Computed values

According to r²SCAN+rVV10, bis(ethylcyclopentadienyl)ruthenium adsorbed on a full inhibitor layer of (dimethylamino)trimethylsilane (bound by SiMe3(NMe2) → SiC5H14N* + ½ H2; 2.0 per nm²), less one molecule per cell, on bare tetragonal W2N(001), of the β-Mo2N type (1.46 nm² cell) (remark: not checked against measurements; its electronic state is in doubt; the slab has a lower form) has an adsorption energy for molecular (undissociated) adsorption, negative if favorable of -1.13 eV. According to r²SCAN+rVV10, tetrakis(ethylmethylamido)hafnium adsorbed on a-Si3N4 with 4.3 F/nm² and 4.3 NH/nm² (cell footprint 1.16 nm²) (remark: not checked against measurements; crowded by its periodic images; one patch of a glass that a learned potential made; the slab has a lower form) has an adsorption energy for molecular (undissociated) adsorption, negative if favorable of -1.31 eV. According to ωB97M-V//r²SCAN+rVV10, diethylzinc adsorbed on a full inhibitor layer of butanethiol (bound by BuSH + OH* → C4H9S* + H2O; 3.3 per nm²), less one molecule per cell, on amorphous HfO2 with 6.7 OH/nm² (cell footprint 1.19 nm²) (remark: not checked against measurements; one patch of a glass that a learned potential made) has an adsorption energy for molecular (undissociated) adsorption, negative if favorable of -0.81 eV. At the optB88-vdW//r²SCAN+rVV10 level, dimethylbis(methylcyclopentadienyl)hafnium adsorbed on a full inhibitor layer of bis(dimethylamino)dimethylsilane (bound by SiMe2(NMe2)2 → SiC4H12N* + C2H6N*; 1.3 per nm²) on clean (110) surface of tungsten (cell footprint 1.48 nm²) (remark: not checked against measurements) shows an adsorption energy for molecular (undissociated) adsorption, negative if favorable of -0.84 eV. At the rev-vdW-DF2//r²SCAN+rVV10 level, H2 adsorbed on hydroxylated monoclinic ZrO2(-111), with 4.5 bridging OH per nm², carrying the product of Ru(dmbd)(CO)3 → Ru(dmbd)(CO)2* + CO (cell footprint 1.33 nm²) (remark: not checked against measurements) shows an adsorption energy for molecular (undissociated) adsorption, negative if favorable of -0.16 eV. According to optB88-vdW//r²SCAN+rVV10, MoO2Cl2 adsorbed on a full inhibitor layer of (dimethylamino)dimethyl(3,3,3-trifluoropropyl)silane (bound by SiMe2(C2H4CF3)(NMe2) + H* → SiC5H10F3* + C2H7N; 1.8 per nm²) on amorphous Al2O3 with 7.2 OH/nm² (cell footprint 1.11 nm²) (remark: not checked against measurements; one patch of a glass that a learned potential made; the slab has a lower form) has an adsorption energy for molecular (undissociated) adsorption, negative if favorable of -0.56 eV. According to optB88-vdW//r²SCAN+rVV10, tricarbonyl(trimethylenemethane)ruthenium adsorbed on a full inhibitor layer of ethanol (bound by EtOH + OH* → C2H5O* + H2O; 3.4 per nm²) on native oxide of molybdenum, modeled as amorphous MoO3 with 4.1 OH per nm² (cell footprint 1.46 nm²) (remark: not checked against measurements; one patch of a glass that a learned potential made) has an adsorption energy for molecular (undissociated) adsorption, negative if favorable of -0.95 eV. According to RPBE//r²SCAN+rVV10, tricarbonyl(2,3-dimethylbutadiene)ruthenium adsorbed on bare (110) face of NiAl (cell footprint 0.92 nm²) (remark: not checked against measurements; the adsorbed molecule has a nearly broken bond) has an adsorption energy for molecular (undissociated) adsorption, negative if favorable of 0.85 eV. According to optB88-vdW//r²SCAN+rVV10, bis(ethylcyclopentadienyl)ruthenium adsorbed on a full inhibitor layer of butanethiol (bound by BuSH → C4H9S* + ½ H2; 5.9 per nm²), less one molecule per cell, on clean (100) surface of copper (cell footprint 1.01 nm²) (remark: not checked against measurements; crowded by its periodic images; the reference layer relaxed to a lower form) has an adsorption energy for molecular (undissociated) adsorption, negative if favorable of -0.95 eV. At the r²SCAN+rVV10 level, Mo(CO)6 adsorbed on a full inhibitor layer of N,N-dimethylaniline (bound by PhNMe2 → C8H10N* + ½ H2; 2.2 per nm²), less one molecule per cell, on bare (100) face of TiN (cell footprint 1.78 nm²) (remark: not checked against measurements; its electronic state is in doubt) shows an adsorption energy for molecular (undissociated) adsorption, negative if favorable of -1.69 eV. According to r²SCAN+rVV10, methoxo(methyl)bis(methylcyclopentadienyl)hafnium adsorbed on low-cristobalite SiO2(101) carrying 4.9 surface-bound NH2 species per nm² (cell footprint 1.63 nm²) (remark: not checked against measurements; the slab has a lower form; the surface is metastable, as it has a lower form) has an adsorption energy for molecular (undissociated) adsorption, negative if favorable of -0.96 eV. At the r²SCAN+rVV10 level, isopropoxodimethylaluminium adsorbed on amorphous RuO2 film on Ru(0001) bearing 3.8 OH/nm² (model of the native oxide on Ru) (cell footprint 1.57 nm²) (remark: not checked against measurements; a lower, reacted state exists; one patch of a glass that a learned potential made; the adsorbed molecule has a nearly broken bond; the reference surface relaxed to a lower form) shows an adsorption energy for molecular (undissociated) adsorption, negative if favorable of -2.98 eV. At the optB88-vdW//r²SCAN+rVV10 level, MoO2Cl2 adsorbed on a full inhibitor layer of aniline (bound by aniline → C6H6N* + ½ H2; 4.0 per nm²), less one molecule per cell, on Ru(0001), with a quarter layer of O in hcp hollows (2×2) (1.76 nm² cell) (remark: not checked against measurements) shows an adsorption energy for molecular (undissociated) adsorption, negative if favorable of -1.74 eV. According to optB88-vdW//r²SCAN+rVV10, tetrakis(ethylmethylamido)hafnium adsorbed on 4H-SiC(0001) surface with each outermost Si atom capped by a single H (cell footprint 1.56 nm²) (remark: not checked against measurements; on the hexagonally stacked one of this polytype's two terraces) has an adsorption energy for molecular (undissociated) adsorption, negative if favorable of -0.89 eV. At the r²SCAN+rVV10 level, bis(ethylcyclopentadienyl)ruthenium adsorbed on a full inhibitor layer of (dimethylamino)trimethylsilane (bound by SiMe3(NMe2) → SiC3H9* + C2H6N*; 1.1 per nm²), less one molecule per cell, on Mo(110), with half a layer of O in threefold hollows (2×1) (1.82 nm² cell) (remark: not checked against measurements) shows an adsorption energy for molecular (undissociated) adsorption, negative if favorable of -1.12 eV. At the RPBE//r²SCAN+rVV10 level, acetic acid adsorbed on bare cubic TaN(100), distorted (1.54 nm² cell) (remark: not checked against measurements; a structure isn't fully relaxed; its electronic state is in doubt; the ideal slab's distortion is peculiar to this cell) shows an adsorption energy for molecular (undissociated) adsorption, negative if favorable of -0.42 eV.